Simulation summary

| compound | symmetry | system | experiment | functional | remark | result |
|---|---|---|---|---|---|---|
| distrontium cuprate (Sr₂CuO₃) | Immm | +2% equibiaxial strain in (010), other strain components zero | - | PBEsol | - | electronic DOS in a window of about ±0.2 eV centered on the Fermi energy 0.121 states/eV per atom; strain energy Es 8.354 meV/atom; direction-averaged in-plane stress σip (positive for tension) 4.474 GPa |
| ZrSn₂SSe₅ | P3m1 | - | - | MS-PBEl | doubtful: it includes the strain energy of another functional's geometry | formation enthalpy -0.69 eV atom⁻¹ |
| InSn₇ | I4̄2m | - | - | LDA | - | frequency of the lowest Γ-point optical mode (negative values denote imaginary frequencies) 30.68 cm-1 |
| KCa₂InBr₆ | R3 | - | - | r²SCAN | - | V/N 35.0 A^3/atom |
| RuRh₂Al₄ | Cmmm | - | - | rev-vdW-DF2 | - | calculated band-gap energy 0.00 eV |
| HfPd₂ | P6/mmm | - | - | r²SCAN | - | formation enthalpy -0.51 eV atom⁻¹ |
| δ-Pd₂Al₃ | - | ε_biax = +1% in the (112̄0) plane | - | HSE06 | without LO-TO splitting | top zone-centre optical mode 320 cm-1 |
| Y₃GaN | Pm3̄m | -0.8% axial strain in the [001] direction | - | PBEsol | - | ρ(300 K) 25.1 μΩ·cm |
| BeZn₃STe₃ | R3m | - | - | PBEsol | - | V/N 24.0 A^3/atom |
| RbSrRhF₆ | P312 | - | - | r²SCAN+SOC | - | V/N 17.3 A^3/atom |
| HfHgSe₂ | P3m1 | - | - | PET-OMat-S (machine-learned potential) | - | formation enthalpy -1.00 eV atom⁻¹ |
| InGa₃Al₂N₆ | P4̄m2 | - | - | HSE06 | - | calculated band-gap energy 2.69 eV |
| K₄Cu₄Se₃S | Imm2 | - | - | r²SCAN | - | formation enthalpy -0.82 eV atom⁻¹ |
| Li3AgBr3I | Cm | - | - | r²SCAN+SOC | doubtful | directionally averaged hole effective mass (harmonic mean) 1.225 m₀ |
| Zn₂Sn₂AsBi₃ | C2 | - | - | SevenNet-l3i5 (machine-learned potential) | - | formation enthalpy 0.01 eV atom⁻¹ |
| BaMgGa₃ | I4̄m2 | - | - | HSE06 | - | V/N 23.9 A^3/atom |
| In₂GaAlSb₄ | I4̄ | - | - | PET-MAD-S 1.6 (machine-learned potential) | - | G_VRH 23.84 GPa; Hill-averaged Young's modulus 60.85 GPa; second-order elastic constant C11 66.81 GPa; second-order elastic constant C12 34.61 GPa; second-order elastic constant C13 34.77 GPa; second-order elastic constant C33 65.90 GPa |
| MgAg2GeTe4 | I-42m | - | - | PET-OMAD-S (machine-learned potential) | - | frequency of the lowest Γ-point optical mode (negative values denote imaginary frequencies) 35.50 cm-1 |
| NaHgSbTe₄ | I4̄ | - | - | HSE06 | doubtful | electron effective mass 0.38 m₀ |
| AuNbF₆ | Fm3̄m | - | - | SevenNet-l3i5+D3(BJ) (machine-learned potential) | without LO-TO splitting | top zone-centre optical mode 650 cm-1 |
| CaAl₂Se₄ | I422 | - | - | PET-OMAD-S (machine-learned potential) | without LO-TO splitting | top zone-centre optical mode 411 cm-1 |
| SrCaPb₂TeSe₂S | Pm | - | - | r²SCAN-L | - | formation enthalpy -1.38 eV atom⁻¹ |
| TiTaCd₂ | P4/mmm | - | - | r²SCAN | - | electronic DOS in a window of about ±0.2 eV centered on the Fermi energy 0.637 states/eV per atom; average Fermi velocity 4.752 10⁵ m/s; spin polarisation near the Fermi level 1.32 %; largest local magnetic moment (spin contribution) 1.108 Bohr magnetons |
| Hf₂CAs | R3m | - | - | rVV10 | - | V/N 16.3 A^3/atom |
| geikielite (magnesium titanate) | - | - | band gap = 3.7 eV (298 K) | mBJ | - | calculated band-gap energy 4.65 eV |
| Ba2SrRuO6 | I4/m | - | - | r²SCAN | not the ground state | formation enthalpy -2.35 eV atom⁻¹ |
| Sc₂O | P3̄m1 | - | - | r²SCAN | - | electronic DOS in a window of about ±0.2 eV centered on the Fermi energy 0.874 states/eV per atom; average Fermi velocity 2.744 10⁵ m/s; Drude plasma energy ħω_p averaged over directions 3.464 eV; intraband plasma frequency ωp (E ∥ ab) 3.502 eV; c-axis Drude plasma frequency 3.386 eV; bulk resistivity × MFP, directional mean 11.85 10⁻¹⁶ Ω m² |
| cobalt metastannate (CoSnO₃) | R3̄ | - | - | HSE06 | - | calculated band-gap energy 2.67 eV |
| Ba2Au | P-3m1 | - | - | optB86b-vdW | - | frequency of the lowest Γ-point optical mode (negative values denote imaginary frequencies) 61.44 cm-1 |
| PdPtNi2 | P4/mmm | - | - | EAM (force field) | - | incompressibility 198 GPa |
| In₂Te | C2/m | - | - | LDA | doubtful | V/N 28.7 A^3/atom |
| In₂S₂Se | I4₁md | - | - | PET-OMAD-S (machine-learned potential) | - | second-order elastic constant C44 12.16 GPa; maximum zone-centre phonon frequency ω_max of the modelled cell 336.2 cm-1; Poisson's ratio νH in the Hill approximation 0.253; isotropic aggregate VP 2.859 km/s; shear sound speed (polycrystalline) 1.644 km/s; elastic Debye temperature θD 174.0 K |